In2CO (P3m1), neutral missing carbon atom (v_C), 36-atom simulation cell, with respect to the elemental phases
functional: GGA-PBE
formation enthalpy: -1.60 eV

SrBi2O6 (P-31m)
functional: MACE-MPA-0 (machine-learned potential)
E_f: -1.54 eV atom⁻¹

Bi4Sb4S6Te3Se3 (Pm)
functional: PBE+D3(BJ)
formation energy referenced to the Cm phases of Bi2Sb2S3Se3 and Bi2Sb2S3Te3: 11.08 meV per atom

Sn3SiGe2C2 (P3m1)
functional: PET-OMat-S (machine-learned potential)
E_f: 0.50 eV atom⁻¹

GaAlO3 (Pmn21), (100)-oriented surface, 7.7 Å thick film
functional: GGA-PBEsol
remark: doubtful: the cells may differ in a second way, such as a distortion that only some of them made, so their differences needn't come from the stated change
VBM depth below vacuum: 6.72 eV

ZnSiO3 (Ibam)
functional: HSE
computed width of the largest electronic gap close to E_F: 5.358 eV
computed HOMO-LUMO gap: 5.358 eV

HfWTi2O8 (Cmm2), Mo substituting for Ti (site 2 of 2), 1 in 4
functional: GGA-PBE
substitution energy: 3.33 eV

SiGeO4 (P63mc)
functional: rigid-ion Morse (force field)
atomic volume: 18.9 Å³ per atom

B20 MnSi (P213), (001) surface, 4.5 Å film
functional: GGA-PBEsol
mean nearest-neighbour (NN) spacing: 2.335 Å
film thickness (nucleus to nucleus): 3.002 Å
smallest interatomic separation: 2.305 Å

Cd2Sn2AsP3 (C2)
functional: GGA-PBE
E_f: -0.12 eV atom⁻¹

Ru2RhPt (Pmm2)
functional: GGA-PBEsol
bulk modulus B_0: 321 GPa

ZrSi2-type HfGe2, neutral hafnium self-interstitial (Hf_i), calculated in a cell of 30 atoms
functional: optB88-vdW
mean density of states in a window of roughly ±0.4 eV centred on E_F: 0.328 states/eV per atom

MnFe3 (Cmmm), (010)-oriented surface, 3.9 Å thick film
functional: GGA-PBEsol
remark: doubtful
mean nearest-neighbour (NN) spacing: 2.338 Å
film thickness (nucleus to nucleus): 1.992 Å
smallest interatomic separation: 2.152 Å

TaNbC2 (R-3m), neutral H interstitial, 28-atom cell
functional: rVV10
mean density of states in a window of roughly ±0.4 eV centred on E_F: 0.315 states/eV per atom

C49 HfSi2, (001)-oriented surface, 9.1 Å thick film
functional: BLYP
remark: doubtful: it includes the strain energy of another functional's geometry
surface formation energy: 0.90 J m-2

ScTaMnCo (P4mm)
functional: SevenNet-0 (machine-learned potential)
softest optical mode frequency at q = 0 (negative if unstable): 105.2 cm^-1

Si3Sn2Ge (Cm)
functional: GGA-PBEsol
atomic volume: 24.9 Å³ per atom

Fe2CoNi2 (I4mm), (110)-oriented surface, 6.9 Å thick film
functional: GGA-PBEsol
net magnetic moment μ: 1.73 Bohr magnetons per atom

InGa5P5As (P3m1)
functional: SevenNet-0+D3(BJ) (machine-learned potential)
polycrystalline shear modulus in the Voigt-Reuss-Hill approximation: 25.59 GPa
Hill Young's modulus E_H: 68.72 GPa
second-order elastic constant C11: 108.0 GPa
second-order elastic constant C12: 55.35 GPa
second-order elastic constant C13: 51.45 GPa
second-order elastic constant C33: 123.8 GPa

InTe (C2/m), (110)-oriented surface, 8.3 Å thick film
functional: GGA-PBEsol
VBM depth below vacuum: 5.19 eV

SnSSe (Pm), sheet, 1 layer
functional: PBE+D3(BJ)
cleaving energy: 0.32 J m-2

Mg3AsP (Cmme)
functional: rSCAN
remark: doubtful: the cell and its end members may not have kept one structure
formation energy referenced to the Pn-3m phases of Mg3P2 and Mg3As2: 1.416 meV per atom

ScVTe10 (Amm2), ultrathin sheet, number of layers: 1
functional: LDA
remark: doubtful
mean density of states in a window of roughly ±0.2 eV centred on E_F: 0.398 states/eV per atom
spin polarization P close to the Fermi level: 44.59 %

NbW (Cmmm), (100) surface, 6.4 Å film
functional: PW91
remark: doubtful: it includes the strain energy of another functional's geometry
surface formation energy: 3.38 J m-2

HfTiSn2O8 (P3m1)
functional: r²SCAN
remark: doubtful: it includes the strain energy of another functional's geometry
formation energy referenced to the P3m1 phases of HfTi3O8 and HfSn3O8: -18.86 meV per atom

WMo (C2/m)
functional: GGA-PBEsol
atomic volume: 15.5 Å³ per atom

AlB2-type MnB2 (P6/mmm), neutral B vacancy, 24-atom cell
functional: r²SCAN
average outward relaxation of the first-neighbor shell around the defect: -0.012 Å
maximum host-atom displacement Δr_max: 0.035 Å

B2 TiOs (Pm-3m), (110) surface, 6.5 Å film
functional: GGA-PBE
computed electronic band gap: 0.00 eV
observed: bulk TiOs (B2, Pm-3m): band gap 0 eV (a metal, no gap)

Li2MgC2O6 (R-3)
functional: GGA-PBE
direction-averaged optical dielectric constant: 2.602
directionally averaged long-wavelength refractive index: 1.613
birefringence Δn (n_e − n_o): -0.170

GaAl2N2As (P21), (100) surface, 10.3 Å film
functional: GGA-PBE
surface formation energy: 0.79 J m-2

NaCl-type CsCl, (001)-oriented surface, 3.5 Å thick film
functional: GGA-PBE
mean nearest-neighbour (NN) spacing: 3.530 Å
film thickness (nucleus to nucleus): 0.000 Å
smallest interatomic separation: 3.530 Å

In5P2As2Sb (I-4m2), (100) surface, 8.6 Å film
functional: GGA-PBE
VBM depth below vacuum: 4.59 eV